First-principles data

crystal  case  method  remark  result
clean Cu(110) surface  surface Cu atom (bonded to 7 Cu, and to N of the adsorbate; 0.1 Å above the adsorbate-free surface's top heavy atom; one of 2 alike) beside the adsorbed product of the step NH3 → NH2* + H* (NH3 dissociates at a bond to H), coverage = 0.93/nm2  r²SCAN ΔSCF on r²SCAN+rVV10 geometries  the product may have lower forms  Cu 2p3/2 core-level binding energy (CLBE, Fermi-level reference, aligned to one measured peak) 932.30 eV; ΔBE(Cu 2p3/2) vs. the substrate peak -0.50 eV; initial-state term of ΔEB(Cu 2p3/2) relative to the substrate line -0.43 eV; final-state contribution to the Cu 2p3/2 core-level shift relative to the substrate peak -0.07 eV
bare, unpassivated (111) Cu2O  surface Cu atom (bonded to O; 2.8 Å below the adsorbate-free surface's top heavy atom; one of 4 alike) beside reacted AlMe2Cl (split into CH3AlCl (on Cu and O) and CH3O (with O from the slab, with no bond to the surface)), coverage = 0.81/nm2  r²SCAN ΔSCF on r²SCAN+rVV10 geometries  its lab check passed, but had no case like this; another termination may be more stable; the surface is metastable, as it has a lower form; its calibration, in a metal, may not carry over; other products may be lower; less sure for a transition metal in a compound  Cu 2p3/2 BE (vs. E_vac of the adsorbate-free surface, one-point calibration to experiment) 937.56 eV